DFT results

| Crystal | Case | Theory | Squared amplitude of the normalised mass-weighted eigenvector on a Ga atom 2.26 Å from the defect Be, larger of 2 such values | Squared amplitude of the normalised mass-weighted eigenvector on a Ga atom 2.60 Å from the defect Be, smaller of 2 such values | Squared amplitude of the normalised mass-weighted eigenvector on a nearby Ga atom (4th largest value among 4 such atoms) | Squared amplitude of the normalised mass-weighted eigenvector on a Ga atom 2.26 Å from the defect Be, smaller of 2 such values |
|---|---|---|---|---|---|---|
| wurtzite GaN | Mg_Ga-Be_i associate, charge +1, Cs symmetry, local vibrational mode: the 8th highest of 8, mostly of atoms other than the defect's Be, in a phonon gap | r²SCAN | 0.03 | 0.03 | 0.03 | 0.03 |